First-principles data

1. gas-phase reaction GaH2Br → GaH + HBr: CCSD(T)//PBE0-D3(BJ) (remark: not checked against measurements) reaction enthalpy at 298 K 185.7 kJ/mol
2. gas-phase oxidative addition Ir(acac)(CO) + N2H4 → Ir(acac)(NH2)2(CO), acac: acetylacetonate: r2SCAN-D4//ωB97X-D3(BJ) (remark: the same calculation in ωB97M-V missed its lab check on transition metals' reaction enthalpies) reaction enthalpy at 298 K -242.1 kJ/mol
3. gas-phase reaction SiCl3OH → SiCl2OH + Cl: ωB97M-V//PBE0-D3(BJ) (remark: not checked against measurements) reaction enthalpy at 298 K 474.7 kJ/mol
4. gas-phase ligand exchange SiH3N(CH3)2 + AlH3 → SiH4 + AlH2(N(CH3)2): ωB97M-V//ωB97X-D3(BJ) (remark: not checked against measurements) reaction enthalpy at 298 K -54.0 kJ/mol, Gibbs energy of reaction at 100 °C and 1 bar -47.9 kJ/mol, Gibbs energy of reaction at 200 °C and 1 bar -46.5 kJ/mol, Gibbs energy of reaction at 300 °C and 1 bar -45.1 kJ/mol, Gibbs energy of reaction at 400 °C and 1 bar -43.7 kJ/mol
5. gas-phase reaction SiH3(NHEt) → SiH3(NH2) + C2H4: PBE0-D3(BJ) (remark: not checked against measurements) reaction enthalpy at 298 K 80.6 kJ/mol, reaction entropy at 298 K and 1 bar 150 J/(mol K)
6. the gas-phase reaction CH3CHCO → CH2CHCO + H: CCSD(T)//PBE0-D3(BJ) (remark: not checked against measurements) reaction enthalpy at 298 K 377.4 kJ/mol
7. IrCl(CO)2 + SiH2Cl2 → IrH(SiHCl2)Cl(CO)2 (gas phase, oxidative addition): r2SCAN-D4//ωB97X-D3(BJ) (remark: the same calculation in ωB97M-V missed its lab check on transition metals' reaction enthalpies) reaction enthalpy at 298 K -119.0 kJ/mol
8. the gas-phase reaction WI3 → WI2 + I: RPBE//PBE0-D3(BJ) (remark: not checked against measurements) reaction enthalpy at 298 K 274.1 kJ/mol
9. gas-phase reaction ZrEt4 + HF → ZrEt3F + C2H6: PBE0-D3(BJ) (remark: not checked against measurements) reaction enthalpy at 298 K -239.7 kJ/mol, reaction entropy at 298 K and 1 bar -8 J/(mol K)
10. gas-phase reaction Sc(MeCp)3 + NH3 → Sc(MeCp)2(NH2) + MeCpH: ωB97M-V//PBE0-D3(BJ) (remark: not checked against measurements) reaction enthalpy at 298 K 15.9 kJ/mol, Gibbs energy of reaction at 298 K and 1 bar -1 kJ/mol, Gibbs energy of reaction at 500 K and 1 bar -14 kJ/mol, Gibbs energy of reaction at 700 K and 1 bar -28 kJ/mol
11. gas-phase reaction SiEt4 + HF → SiEt3F + C2H6: ωB97M(2)//PBE0-D3(BJ) reaction enthalpy at 298 K -151.5 kJ/mol
12. the gas-phase reaction AlH2Me → AlH + CH4: PBE0-D3(BJ) (remark: not checked against measurements) reaction enthalpy at 298 K 115.6 kJ/mol, reaction entropy at 298 K and 1 bar 111 J/(mol K)
13. gas-phase reaction SeH(SiH3) → Se + SiH4: CCSD(T)//PBE0-D3(BJ) (remark: not checked against measurements) reaction enthalpy at 298 K 244.2 kJ/mol
14. gas-phase abstraction Ru(cymene)(tmm) + OH → Ru(cyclo[C(CH(CH2)(CH3))CHCHC(CH3)CHCH])(tmm) + H2O, cymene: p-cymene, tmm: trimethylenemethane: PW6B95-D3(BJ)//ωB97X-D3(BJ) (remark: the same calculation in ωB97M-V missed its lab check on transition metals' reaction enthalpies) reaction enthalpy at 298 K -66.4 kJ/mol
15. gas-phase reaction Si(OMe)3(OEt) → Si(OH)(OMe)3 + C2H4: r2SCAN-D4//PBE0-D3(BJ) (remark: not checked against measurements) reaction enthalpy at 298 K 62.0 kJ/mol
16. RhCl(CO) + SiH4 → RhH(SiH3)Cl(CO) (gas phase, oxidative addition): PBE0-D3(BJ)//ωB97X-D3(BJ) (remark: the same calculation in ωB97M-V missed its lab check on transition metals' reaction enthalpies) reaction enthalpy at 298 K -175.2 kJ/mol
17. gas-phase reaction Al(Me-amd)(C2H5)2 → Al(Me-amd) + CH3CH2CH2CH3, Me-amd: N,N'-dimethylacetamidinate: ωB97M-V//PBE0-D3(BJ) (remark: not checked against measurements) reaction enthalpy at 298 K 147.9 kJ/mol
18. gas-phase reaction SiMe3(OEt) + NH3 → SiMe2(NH2)(OEt) + CH4: PBE0-D3(BJ) reaction enthalpy at 298 K -62.6 kJ/mol, reaction entropy at 298 K and 1 bar -3 J/(mol K)
19. formation of IrF5 and HF from IrF6 and a free H atom via gas-phase abstraction: CCSD(T)//ωB97X-D3(BJ) (remark: the same calculation in ωB97M-V missed its lab check on transition metals' reaction enthalpies; a ground state's spin is unsure; strong spin-orbit coupling is left out) reaction enthalpy at 298 K -252.3 kJ/mol
20. gas-phase reaction SiH4 + NH3 → SiH3(NH2) + H2: r2SCAN-D4//PBE0-D3(BJ) reaction enthalpy at 298 K -31.5 kJ/mol
21. gas-phase reaction B(nBu)Cl2 → BHCl2 + C4H8, C4H8: 1-butene: PBE0-D3(BJ) (remark: not checked against measurements) reaction enthalpy at 298 K 147.9 kJ/mol, reaction entropy at 298 K and 1 bar 163 J/(mol K)
22. gas-phase reaction SnCl3(OEt) → SnHCl3 + MeCHO: ωB97M-V//PBE0-D3(BJ) (remark: not checked against measurements) reaction enthalpy at 298 K 80.7 kJ/mol, Gibbs energy of reaction at 298 K and 1 bar 32 kJ/mol, Gibbs energy of reaction at 500 K and 1 bar -4 kJ/mol, Gibbs energy of reaction at 700 K and 1 bar -40 kJ/mol
23. the gas-phase reaction Ta(N(CH3)2)5 → Ta(CH3NCH2)(N(CH3)2)3 + HN(CH3)2: r2SCAN+rVV10//PBE0-D3(BJ) (remark: not checked against measurements) reaction enthalpy at 298 K 107.1 kJ/mol
24. gas-phase reaction Li(OtBu) → Li(OH) + Me2C=CH2: CCSD(T)//PBE0-D3(BJ) (remark: not checked against measurements) reaction enthalpy at 298 K 63.8 kJ/mol
25. gas-phase reaction Zr(N(CH3)2)3Cp → Zr(N(CH3)2)2Cp + N(CH3)2: r2SCAN+rVV10//PBE0-D3(BJ) (remark: not checked against measurements) reaction enthalpy at 298 K 325.6 kJ/mol
26. vapor-phase conversion of ZnCl2 and SiH3 into ZnCl and SiH3Cl by an abstraction mechanism: PBE0-D3(BJ)//ωB97X-D3(BJ) reaction enthalpy at 298 K -28.3 kJ/mol
27. the gas-phase reaction CF2CO → CF2 + CO: r2SCAN-D4//PBE0-D3(BJ) (remark: not checked against measurements) reaction enthalpy at 298 K 52.4 kJ/mol
28. gas-phase reaction Ti(NiPr2)(OMe)3 → TiH(OMe)3 + iPrN=CMe2: ωB97M-V//PBE0-D3(BJ) (remark: not checked against measurements) reaction enthalpy at 298 K 156.4 kJ/mol, Gibbs energy of reaction at 298 K and 1 bar 100 kJ/mol, Gibbs energy of reaction at 500 K and 1 bar 59 kJ/mol, Gibbs energy of reaction at 700 K and 1 bar 19 kJ/mol
29. gas-phase reaction Ta(OMe)5 + H2 → TaH(OMe)4 + MeOH: r2SCAN-D4//PBE0-D3(BJ) (remark: not checked against measurements) reaction enthalpy at 298 K 126.5 kJ/mol
30. gas-phase reaction Cu(iPr-amd) + H2O → Cu(OH) + HiPr-amd, iPr-amd: N,N'-diisopropylacetamidinato: r2SCAN-D4//PBE0-D3(BJ) (remark: not checked against measurements) reaction enthalpy at 298 K 43.8 kJ/mol
31. vapor-phase ligand metathesis of In(CH3)3 with SiH2Cl2 giving InH(CH3)2 and SiHCl2CH3: r2SCAN-D4//ωB97X-D3(BJ) (remark: not checked against measurements) reaction enthalpy at 298 K -42.0 kJ/mol
32. gas-phase reaction RuCp2 → RuCp + Cp: ωB97M-V//PBE0-D3(BJ) (remark: not checked against measurements; unsure, as CCSD(T) disagrees) reaction enthalpy at 298 K 577.7 kJ/mol